Compound & Space group & Case & Method & Remark & Mean density of states in a window of roughly ±0.4 eV centred on E_F [states/eV per atom] \\
\hline
Nb2MoReS8 & Pmm2 & neutral Mo-on-Nb antisite defect (site 1 of 2), 24-atom cell & GFN1-xTB (tight binding) & doubtful: it relaxed to a cell whose proportions differ from the given one's by over 8% & 0.244 \\
NbWS4 & - & freestanding sheet & PW91 & - & 0.432 \\
ZrNb3C2N2 & P3m1 & - & r²SCAN & - & 0.349 \\
Cu2Al3 & P-3m1 & neutral native Cu interstitial, 45-atom cell & DFT-LDA & - & 0.262 \\